Relaxed structures from a DFT study of these cases:
- Ni in place of one Ti atom in the top plane of the Si/Ti-terminated C54-TiSi2(131) surface; axes a < b < c
- Ni in place of one Ti atom 0.6 Å below the Si/Ti-terminated C54-TiSi2(131) surface; axes a < b < c
- Ni in place of one Ti atom 2.8 Å below the Si/Ti-terminated C54-TiSi2(131) surface; axes a < b < c
- Ni in place of one Ti atom 4.6 Å below the Si/Ti-terminated C54-TiSi2(131) surface; axes a < b < c

They can include metastable forms, forms that only their symmetry keeps from distorting, and reference structures, such as a clean host or a free molecule. Many lattices were held, and may come from another functional. Learned potentials proposed many of the starting structures, and made any amorphous part.

A slab (1 Ni, 40 Si and 19 Ti atoms), relaxed in rev-vdW-DF2 with the first 18 atoms held:
60
Lattice="8.3057 0 0 -4.139 8.8658 0 0 0 23.3" pbc="T T F"
Si -1.577 3.965 5.5
Si 1.216 3.954 5.54
Ti 3.972 3.96 5.52
Ti -2.25 8.393 5.52
Si 0.507 8.398 5.5
Si 3.299 8.387 5.54
Si 0.493 1.588 6.075
Si 3.285 1.577 6.115
Ti 6.042 1.582 6.095
Ti -0.18 6.015 6.095
Si 2.576 6.021 6.075
Si 5.368 6.01 6.115
Ti -0.194 3.316 7.821
Si 2.562 3.321 7.801
Si 5.355 3.31 7.841
Si -0.868 7.743 7.841
Ti 1.889 7.749 7.821
Si 4.646 7.754 7.801
Si 4.608 0.957 8.323
Si -1.611 5.389 8.323
Ti 1.863 0.941 8.367
Si 7.422 0.932 8.384
Si 1.199 5.366 8.385
Ti 3.952 5.372 8.371
Si 1.18 2.662 10.133
Ti 3.956 2.672 10.11
Si 6.709 2.668 10.095
Ti -2.273 7.105 10.108
Si 0.479 7.101 10.078
Si 3.262 7.093 10.133
Si 0.463 0.308 10.658
Si 3.253 0.302 10.684
Ti 6.003 0.295 10.685
Ti -0.212 4.728 10.691
Si 2.557 4.723 10.672
Si 5.339 4.728 10.704
Si 2.55 2.048 12.388
Ti 1.845 6.445 12.382
Si 4.631 6.476 12.407
Ti -0.209 2.016 12.456
Si 5.361 2.014 12.486
Si -0.879 6.433 12.461
Si 0.401 8.532 12.896
Si -1.629 4.076 12.958
Ti 3.932 4.112 13.019
Ti -2.289 8.533 12.965
Si 3.295 8.493 12.973
Si 1.218 4.064 13.06
Si 6.587 1.331 14.665
Si 1.166 1.373 14.747
Ti 3.924 1.418 14.691
Ti -2.253 5.836 14.681
Si 0.387 5.888 14.682
Si 3.298 5.979 14.719
Ni 1.804 7.839 14.72
Ti -0.244 3.437 15.237
Si 5.319 3.492 15.29
Si 2.491 3.603 15.263
Si -0.864 7.94 15.295
Si -3.465 7.936 15.371

A slab (1 Ni, 40 Si and 19 Ti atoms), relaxed in rev-vdW-DF2 with the first 18 atoms held:
60
Lattice="8.3057 0 0 -4.139 8.8658 0 0 0 23.3" pbc="T T F"
Si -1.577 3.965 5.5
Si 1.216 3.954 5.54
Ti 3.972 3.96 5.52
Ti -2.25 8.393 5.52
Si 0.507 8.398 5.5
Si 3.299 8.387 5.54
Si 0.493 1.588 6.075
Si 3.285 1.577 6.115
Ti 6.042 1.582 6.095
Ti -0.18 6.015 6.095
Si 2.576 6.021 6.075
Si 5.368 6.01 6.115
Ti -0.194 3.316 7.821
Si 2.562 3.321 7.801
Si 5.355 3.31 7.841
Si -0.868 7.743 7.841
Ti 1.889 7.749 7.821
Si 4.646 7.754 7.801
Si 4.608 0.957 8.322
Si -1.608 5.39 8.322
Ti 1.863 0.941 8.368
Si 7.423 0.929 8.379
Si 1.199 5.364 8.377
Ti 3.948 5.373 8.365
Si 1.181 2.66 10.133
Ti 3.956 2.674 10.111
Si 6.708 2.659 10.086
Ti -2.276 7.11 10.097
Si 0.49 7.095 10.083
Si 3.269 7.095 10.133
Si 0.459 0.31 10.672
Si 3.254 0.3 10.682
Ti 6.008 0.285 10.688
Ti -0.217 4.721 10.693
Si 2.541 4.736 10.656
Si 5.352 4.726 10.689
Si 4.62 6.475 12.332
Ti -0.215 2.029 12.448
Si 2.565 2.028 12.396
Si -0.867 6.481 12.371
Si 5.358 1.993 12.469
Ti 1.878 6.452 12.456
Si -1.653 4.101 12.898
Ti 3.929 4.091 12.927
Si 1.211 4.044 13.048
Ti -2.294 8.534 12.971
Si 0.447 8.502 12.972
Si 3.35 8.477 13.107
Ni -2.244 5.898 14.334
Si 6.59 1.41 14.635
Si 1.211 1.434 14.706
Ti 3.962 1.406 14.679
Si 0.363 5.826 14.659
Si 3.296 5.818 14.7
Ti -0.295 3.46 15.246
Si 5.351 3.682 15.164
Ti 1.827 7.817 15.208
Si 2.601 3.498 15.309
Si -3.572 7.871 15.333
Si -1.021 7.864 15.288

A slab (1 Ni, 40 Si and 19 Ti atoms), relaxed in rev-vdW-DF2 with the first 18 atoms held:
60
Lattice="8.3057 0 0 -4.139 8.8658 0 0 0 23.3" pbc="T T F"
Si -1.577 3.965 5.5
Si 1.216 3.954 5.54
Ti 3.972 3.96 5.52
Ti -2.25 8.393 5.52
Si 0.507 8.398 5.5
Si 3.299 8.387 5.54
Si 0.493 1.588 6.075
Si 3.285 1.577 6.115
Ti 6.042 1.582 6.095
Ti -0.18 6.015 6.095
Si 2.576 6.021 6.075
Si 5.368 6.01 6.115
Ti -0.194 3.316 7.821
Si 2.562 3.321 7.801
Si 5.355 3.31 7.841
Si -0.868 7.743 7.841
Ti 1.889 7.749 7.821
Si 4.646 7.754 7.801
Si 4.605 0.961 8.317
Si -1.609 5.385 8.32
Ti 1.862 0.935 8.358
Si 7.42 0.936 8.374
Si 1.214 5.357 8.392
Ti 3.945 5.376 8.393
Si 1.198 2.654 10.143
Ti 3.955 2.661 10.124
Si 6.722 2.663 10.095
Ti -2.276 7.098 10.099
Si 0.477 7.105 10.06
Si 3.282 7.122 10.104
Ti 6.004 0.303 10.647
Si 2.527 4.747 10.64
Si 0.464 0.296 10.668
Si 3.276 0.279 10.704
Ti -0.203 4.718 10.666
Si 5.337 4.718 10.67
Ni 1.917 6.526 12.168
Ti -0.208 2.034 12.423
Si 2.51 2.028 12.368
Si 5.337 1.979 12.436
Si -0.898 6.391 12.441
Si 4.672 6.421 12.393
Si -1.637 4.06 12.949
Ti 3.923 4.07 12.948
Si 0.495 8.427 12.895
Si 3.28 8.433 13.029
Ti -2.272 8.462 12.973
Si 1.244 4.169 13.059
Ti 3.951 1.368 14.622
Si 6.574 1.405 14.629
Si 1.231 1.379 14.663
Ti -2.247 5.797 14.669
Si 3.425 5.734 14.866
Si 0.396 5.794 14.973
Ti -0.261 3.42 15.169
Si 2.494 3.489 15.224
Ti 1.881 7.832 15.166
Si -0.807 7.859 15.192
Si 4.547 7.869 15.184
Si 5.184 3.529 15.302

A slab (1 Ni, 40 Si and 19 Ti atoms), relaxed in rev-vdW-DF2 with the first 18 atoms held:
60
Lattice="8.3057 0 0 -4.139 8.8658 0 0 0 23.3" pbc="T T F"
Si -1.577 3.965 5.5
Si 1.216 3.954 5.54
Ti 3.972 3.96 5.52
Ti -2.25 8.393 5.52
Si 0.507 8.398 5.5
Si 3.299 8.387 5.54
Si 0.493 1.588 6.075
Si 3.285 1.577 6.115
Ti 6.042 1.582 6.095
Ti -0.18 6.015 6.095
Si 2.576 6.021 6.075
Si 5.368 6.01 6.115
Ti -0.194 3.316 7.821
Si 2.562 3.321 7.801
Si 5.355 3.31 7.841
Si -0.868 7.743 7.841
Ti 1.889 7.749 7.821
Si 4.646 7.754 7.801
Si 7.447 0.928 8.304
Si 4.579 0.96 8.254
Si -1.616 5.391 8.32
Ti 1.862 0.937 8.369
Si 1.203 5.372 8.39
Ti 3.946 5.38 8.375
Si 6.69 2.631 10.053
Si 1.181 2.674 10.119
Ti 3.968 2.688 10.073
Ti -2.254 7.149 10.097
Si 0.505 7.152 10.076
Si 3.271 7.157 10.18
Ni 5.995 0.286 10.639
Si 2.557 4.759 10.648
Si 0.526 0.329 10.692
Si 3.241 0.33 10.669
Ti -0.191 4.724 10.674
Si 5.381 4.736 10.682
Si 4.653 6.484 12.346
Si 2.585 2.043 12.372
Si 5.411 1.957 12.391
Si -0.843 6.435 12.426
Ti -0.169 2.024 12.469
Ti 1.94 6.446 12.458
Si -1.624 4.076 12.902
Ti 3.964 4.092 12.906
Si 1.234 4.071 13.024
Ti -2.238 8.536 12.966
Si 0.477 8.453 12.959
Si 3.42 8.464 13.191
Ti 3.987 1.381 14.557
Si 6.597 1.428 14.589
Ti -2.216 5.821 14.657
Si 0.415 5.845 14.671
Si 3.395 5.806 14.73
Si 1.28 1.386 14.768
Ti -0.238 3.426 15.176
Si 2.593 3.479 15.219
Si 5.259 3.508 15.229
Ti 1.875 7.855 15.207
Si -3.648 7.907 15.316
Si -0.895 7.951 15.251
